Task: estimate the derived from a sum over the Fermi surface (r2SCAN on LDA's structure, without spin-orbit coupling) result for Mo3NiB3 in Cmcm, No. 63.
Answer: ratio of the highest to the lowest plasma frequency 1.13